Calculated properties

crystal & symmetry & case & theory & remark & result \\
\hline
polar orthorhombic (Pca21) Hf0.5Zr0.5O2 with S on 6.25% of the anion sites & - & mechanically free, single Hf$_{16}$Zr$_{16}$O$_{60}$S$_4$ SQS, monodomain, long axis as 1, polarization as 3, sign of P taken from the fluorite reference & GGA-PBEsol & not checked against measurements & stiffness coefficient C11 371 GPa; stiffness coefficient C22 345 GPa; stiffness coefficient C33 305 GPa; stiffness coefficient C23 123 GPa; stiffness coefficient C13 114 GPa; stiffness coefficient C12 157 GPa \\
Ru(0001) whose terrace holds 4.0 Cl atoms per nm² & - & etch step *RuCl2 + *Cl → RuCl3(g) (the Ru is an adatom, and takes Cl from the terrace), periodic surface cell, 1.01 nm² in area & RPBE//r2SCAN+rVV10 & not checked against measurements; a structure isn't fully relaxed; its electronic state is in doubt; other bonds change too & activation energy E$_a$ 0.90 eV; energy barrier of the back reaction from the adsorbed products 0.47 eV \\
amorphous SiO$_2$ with 4.1 OH per 100 Å² of surface & - & Mo(CO)6 adsorbed on a full inhibitor layer of butanoic acid (bound by nPrCOOH + OH* → C4H7O2* + H2O; 3.4 per nm²), less one molecule per cell,, 1.45 nm² supercell, gas pressure 10 Pa & transition-state theory on r2SCAN+rVV10 & not checked against measurements; one patch of a glass that a learned potential made; the slab has a lower form; with estimated vibrations & log₁₀ of the equilibrium fractional surface coverage of the undissociated molecule at 250 °C, reactions excluded -6.6 \\
Al & Fm$\bar{3}$m, #225 & brittle cleavage along a (111) sheet of Hf solutes occupying Al lattice sites, hafnium sheet concentration 3.63/nm², equivalent to 1 in every 4 primitive planar cells, neutral supercell, split at an interlayer distance of 2.30 Å and then relaxed, Hf on the exposed face & r²SCAN & - & q$_{Bader}$(Hf) 0.72 e; shortest Hf-Al interatomic distance 2.805 Å; Hf height above the topmost host atom -0.26 Å \\
gas-phase reaction Fe(CO)4(py) → Fe(CO)3(py) + CO & - & py: pyridine & a collision-limit estimate on ωB97M-V//PBE0-D3(BJ) & not checked against measurements; unsure, as CCSD(T) disagrees; a ground state's spin is unsure & log₁₀ of the upper-bound high-pressure-limit rate coefficient in s⁻¹ at 200 °C 9.2; log₁₀ of the upper-bound high-pressure-limit rate coefficient in s⁻¹ at 300 °C 11.1; log₁₀ of the upper-bound high-pressure-limit rate coefficient in s⁻¹ at 400 °C 12.4 \\
β-N$_4$Si$_3$ & - & point defect $\mathrm{Au_{Si}}$, charge +1, spin 1, about C1 symmetry, nucleus: N with 3 Si at 1.76 to 1.77 Å, 2.5 Å from the atom with the most spin & DD-PBE0 on HSE06 geometries & - & ¹⁴N isotropic hyperfine coupling constant 7.74 MHz; nitrogen-14 anisotropic hyperfine parameter (A∥ − a)/2 6.30 MHz; quadrupolar coupling constant C$_Q$ for nitrogen-14 -0.56 MHz; spin-up minus spin-down electron count in the atom's Voronoi cell 0.229 electrons \\
amorphous In-Ga-Zn-O (In:Ga:Zn = 1:3:2) & - & O atom (bonded to 2 Ga and 1 Zn; 3.86 Å from the defect) at interstitial H (charge +1; as a hydroxyl; nearest metals Ga at 2.4 Å, Zn at 2.5 Å, Ga at 2.9 Å, In at 3.0 Å and In at 3.0 Å) & LAK on r2SCAN geometries & such values missed their lab check; a learned potential made the glass; the sign means little, as η is near 1 & C_Q(¹⁷O) 4.81 MHz \\
a-InGaO (In:Ga = 1:5) & - & H atom (neighbours Ga at 1.96 Å (which has 4 O); nearest O at 2.62 and 2.63 Å; H at 0.884 Å) at an O vacancy holding two H (charge +1; as H2; the missing O was bonded to 3 Ga; nearest metals Ga at 2.2 Å, Ga at 2.2 Å, Ga at 2.5 Å, In at 3.5 Å and Ga at 3.7 Å) & HSE06 on r2SCAN geometries & not checked against measurements; a learned potential made the glass; it may ionize in a larger cell; this form is never the stable one in HSE06 & A$_{iso}$(¹H) 166 MHz; ¹H A-tensor principal value (smallest by absolute value) 150 MHz; principal ¹H hyperfine coupling constant of intermediate magnitude 153 MHz; A$_{max}$(¹H) (hyperfine principal value of largest magnitude) 194 MHz \\
TiN(111), with a full layer of O in the places of the next N, and H on one O in three & - & O atom (in CH3O3S, which has no bond to the surface; bonded to S; accepting an H bond from O; one of 3 alike) of reacted MeSO3H (split into CH3O3S (with no bond to the surface) and H (on O)), coverage 1.08 per nm² & r2SCAN on r2SCAN+rVV10 geometries & an idealized termination; other products may be lower & ground-state Bader charge of O -1.35 e; difference between the highest and lowest initial-state O 1s shifts of like atoms 0.32 eV \\
InGaZnO$_4$ in the amorphous phase & - & 96 O atoms, sample 3, generated by quenching, no defect introduced & r²SCAN & not checked against measurements; a learned potential made the glass & standard deviation of the initial-state O 1s core-level shift across atoms 0.35 eV; lowest O 1s binding energy relative to the mean over O atoms (initial state) -0.73 eV; maximum ΔE$_B$(O 1s) (initial-state, relative to the atoms' mean) 1.00 eV \\
Si(001)-2×1 with all other surface sites capped by H & - & band of the bend of SiH bonded to three Si (2 modes per cell) at the reacting site after the step Si2H6(g) → Si2H5* + H* (at the two atoms of one dimer (bare Si and bare Si)), computational cell 2.4 nm² in area & rev-vdW-DF2 & the product may have lower forms & intensity-weighted average harmonic wavenumber 595 cm-1 \\
amorphous Al$_2$O$_3$ with 7.2 OH per 100 Å² of surface & - & reaction O-[C4H12NSi]* + Ru(EtCp)2 → O-Ru(EtCp)* + [C4H12NSi]EtCp (Ru(EtCp)2 = bis(ethylcyclopentadienyl)ruthenium) at a full inhibitor layer of bis(dimethylamino)dimethylsilane (bound by SiMe2(NMe2)2 + H* → SiC4H12N* + C2H7N; 1.8 per nm²), less one molecule per cell,, 1.11 nm² supercell, gas pressure 10 Pa & transition-state theory on ωB97M-V//r2SCAN+rVV10 & not checked against measurements; a higher saddle may lie on the way; from a constrained structure, not a true saddle; one patch of a glass that a learned potential made; the slab has a lower form; with estimated vibrations & log k (base 10, k in s⁻¹) for the surface reaction from the adsorbed state at 250 °C -30.3 \\
W(100) with one top-layer W atom replaced by N & - & N displaced from the lattice site after relaxation & RPBE on rescaled rev-vdW-DF2 geometries & the same calculation in rev-vdW-DF2 missed its lab check on pure metals; metastable, as the impurity lies over 1 eV lower away from the site & substitutional incorporation energy (N source: gaseous NH$_3$ minus 3/2 H$_2$, W sink: crystalline W) 0.16 eV; solute segregation energy (zero at the corresponding site 4.6 Å deep, negative where this site is more stable) -3.13 eV \\
baddeleyite (O$_2$Zr) & - & point defect $\mathrm{Ca_{Zr}}$, total magnetic moment 1 μB for q = -1 and 0 μB for q = -2 & HISS & one charge is never the lowest (negative U) & ΔQ (-1/-2) 2.54 amu^½ Å; maximum displacement of any atom between the q = -1 and q = -2 geometries 0.18 Å \\
180° ferroelectric domain wall lying in the (31$\bar{4}$0) plane of wurtzite ZnS & - & an IDB* broken by a kink at every 3.5 cells, which steps forward by shifting these kinks along & r²SCAN & not checked against measurements & E$_{DW}$ 173.2 mJ/m²; domain-wall sideways-motion barrier per unit area (entire wall advancing one step) 63.5 mJ/m²; polarization difference across the domain wall 127.2 μC cm⁻² \\
bare Mo(110) slab & - & reaction [C4H7O]* + Mo(NtBu)2(NMe2)2 → NMe2* + [C4H7O]Mo(NtBu)2(NMe2)* (Mo(NtBu)2(NMe2)2 = bis(tert-butylimido)bis(dimethylamido)molybdenum) at a full inhibitor layer of butanal (bound by butanal → C4H7O* + ½ H2; 5.9 per nm²), 1.54 nm² supercell, gas pressure 10 Pa & transition-state theory on rev-vdW-DF2//r2SCAN+rVV10 & not checked against measurements; a structure isn't fully relaxed; from a constrained structure, not a true saddle; the final products' energy is unknown; with estimated vibrations & log10 of the net rate per site in s⁻¹ at 150 °C, ignoring competing reactions -74.4; log10 of the net rate per site in s⁻¹ at 250 °C, ignoring competing reactions -61.4; log10 of the net rate per site in s⁻¹ at 350 °C, ignoring competing reactions -52.6 \\
Si dangling bond (backed by two N and one O) with Sb in place of the Si near the interface of Si4O5N2 on Si(001) & - & in the amorphous Si$_4$O$_5$N$_2$, 1.9 Å away from interface 1 & HISS & one site in one model; shallow levels aren't counted & stable charge state throughout the Si band gap 0.00 e \\
gaseous Bi(OH)⁻ & - & doublet, anion of: hydroxobismuth & ωB97X-D3(BJ) & - & harmonic vibrational wavenumber (mode 1 of 3, in increasing order) 468 cm-1; harmonic vibrational wavenumber (mode 2 of 3, in increasing order) 819 cm-1; harmonic vibrational wavenumber (mode 3 of 3, in increasing order) 3902 cm-1 \\
B2 RuAl & Pm-3m & W on Al's site & GGA-PBEsol & not checked against measurements & hydrostatic strain-induced shift in formation energy at ΔV/V = -1.5% 68 meV; hydrostatic strain-induced shift in formation energy at ΔV/V = +1.5% -60 meV; change in defect formation energy at -2% biaxial strain in the (001) plane 117 meV; change in defect formation energy at +2% biaxial strain in the (001) plane -58 meV; strain-induced shift in formation energy, uniaxial stress along [100], ε = -1% 18 meV; strain-induced shift in formation energy, uniaxial stress along [100], ε = +1% -13 meV \\
Cu(111) (clean surface) & - & surface Cu atom (bonded to 9 Cu, and to O of the adsorbate; 0.1 Å above the adsorbate-free surface's top heavy atom) beside the adsorbed product of the step MoO2Cl* → MoO2* + Cl* (earlier: MoO2Cl2 dissociates at its bond to Cl), adsorbed at an areal density of 1.14/nm² & PBEsol ΔSCF on r2SCAN+rVV10 geometries & its lab check passed, but had no case like this; the product may have lower forms & binding energy E$_b$ of the copper 2p3/2 level with respect to the Fermi energy after calibration to one experimental line 932.49 eV; Cu 2p3/2 core-level shift with respect to the substrate line -0.32 eV \\
gas-phase reaction Hf(tBu)4 → HfH(tBu)3 + Me2C=CH2 & - & - & r2SCAN-D4//PBE0-D3(BJ) & not checked against measurements & enthalpy of activation, ΔH‡, at T = 298 K for one step 147.4 kJ/mol \\
zinc-blende GaP & F-43m & La on Ga's site, neutral & HSE & from a small supercell, whose images affect the defect strongly & d(La–P) for the 4 closest P atoms 2.73 Å; radial force constant k$_r$ between La and each of its 4 nearest P neighbours 7.8 eV/Å² \\
IrO2 & P42/mnm & F trapped at a vacancy of O, F next to 3 Ir and 1 O, including the vacancy's formation, F taken from HF with release of H2, removed O referred to the pure element & RPBE on rescaled r2SCAN geometries & not checked against measurements & solution energy without ZPE correction 2.91 eV; dissolution energy with r2SCAN zero-point correction 2.87 eV \\
Co(PF$_3$)$_2$* dissociation into Co(PF$_3$)* and PF$_3$* on the Al/Co-terminated CoAl(110) surface & - & - & optB88-vdW//rev-vdW-DF2 & this method puts whole depositions too far uphill & reaction energy at infinite separation of the adsorbed species -0.30 eV \\